Computed values

molybdenum(IV) telluride (MoTe2), nanosheet, both in-plane lattice constants changed by -1% / PBE (remark: without LO-TO splitting) / highest phonon wavenumber at q = 0 (without LO–TO splitting): 285 1/cm
Mn3WP2As2 (Pm, No. 6), +3.6% equibiaxial strain in (001) / PBEsol / volume per atom: 14.0 A^3/atom
PbGeSiO6 (P2, No. 3) / PBE / formation enthalpy: -1.59 eV atom⁻¹
WCo2Cu (P3m1, No. 156) / MACE-MPA-0 (machine-learned potential) / lowest zone-centre optic mode frequency (negative when imaginary): 70.93 1/cm